Calculated properties

CuCdAlTe3 (Cm) / r²SCAN / formation energy from the elements: -0.46 eV per atom
CaV₂O(PO₄)₂ (Pnma) / r2SCAN+U / formation energy from the elements: -2.79 eV per atom